compound  space group  system  functional  MLIP transition-state energy for H2O dissociation on MLIP-relaxed structures [eV]  machine learning force field (MLFF) energy of nondissociative H2O adsorption at MLFF-relaxed geometries [eV]  machine-learned force field (MLFF) energy of side-by-side H2O dissociation products at MLFF-optimized geometries [eV]
RuRhP  No. 62  (210)-oriented surface  PET-MAD  -0.02  -0.70  -0.23
TiTa3B4  No. 38  (001)-oriented surface  PET-MAD  -0.58  -0.94  -2.57
Pt9Au  No. 12  (31-1)-oriented surface  PET-MAD  0.49  -0.40  0.32
Pt5Au  P4/mmm  (100) surface  PET-MAD  0.05  -0.66  -0.08